Computed values

An inhibitor layer of benzenethiol (bound by PhSH → C6H5* + S* + ½ H2) on bare Ru(0001) (1.57 nm² cell, 0.6 molecules per nm²) was studied in r²SCAN+rVV10 (remark: the first product reacted further; this form may be reached only by further steps), where its van der Waals footprint of the molecules as a fraction of the surface area equals 0.29, its largest pinhole diameter equals 8.1 Å and its mean z_top of the molecules above the surface equals 2.7 Å.